cubic SrTiO3 in Pm-3m, Sr_Ti× center, calculated in a cell of 40 atoms by PBEsol => mean outward NN displacement Δr around the defect 0.158 angstrom, maximum displacement of a host atom from its unrelaxed position 0.158 angstrom
W3Ge2Si4 in Fmm2, Ge_Si× center (next to 5 Si and 5 W), calculated in a cell of 27 atoms by PBEsol => mean outward NN displacement Δr around the defect 0.022 angstrom, maximum displacement of a host atom from its unrelaxed position 0.029 angstrom